DFT results

Q: What does PBE give for B2 nickel monoaluminide (space group Pm-3m)?
A: The unit-cell edge length a is 2.895 Å, the density ρ is 5.862 g cm⁻³ and the ⟨dNN⟩ is 2.507 Å.
Experiment gives it a = 2.887 Å (B2 (CsCl type), stoichiometric) and a density of 5.86 g/cm³.